Calculated properties

We ran r²SCAN-D4//ωB97X-D3(BJ) on the gas-phase dissociative ionization e⁻ + Te(NMe2)2 → Te(NMe2) + NMe2⁺ + 2 e⁻ (remark: not checked against measurements; a ground state's spin is unsure; the ion is taken intact, though it has a lower isomer) and found that its thermochemical onset at 0 K is 10.08 eV.